First-principles data

hybrid DFT (HSE06) run on SnCo₂Mn in Fm3̄m, No. 225, +1.5% equibiaxial strain in (001) (remark: doubtful) finished: energy difference ΔE with respect to the unstrained lattice = 3.903 meV per atom, avg. in-plane stress (+ = tension) = 2.138 GPa
MACE-MPA-0 (machine-learned potential) run on GaMn₂Ti in Fm3̄m, No. 225, -1.2% equibiaxial strain in (001) finished: energy difference ΔE with respect to the unstrained lattice = 2.120 meV per atom, avg. in-plane stress (+ = tension) = -2.080 GPa